Simulation summary

Formula & Case & Method & Remark & Smallest-magnitude principal value of the ¹²⁵Te hyperfine tensor [MHz] & ¹²⁵Te hyperfine tensor eigenvalue middle in magnitude [MHz] & ¹²⁵Te A$_{zz}$ (principal hyperfine value of largest magnitude) [MHz] \\
\hline
gallium phosphide & complex formed by a missing P atom and a Te atom occupying a P lattice site, charge +1, spin 1/2, about C1 symmetry, nucleus: Te with 4 Ga at 2.62 to 2.89 Å, part of the defect, 4.24 Å from the atom with the most spin & HSE & this charge is never the stable one; the isotropic part lacks core polarization; in a test radical the isotropic part was over 25% off the all-electron value & -124 & -126 & -167 \\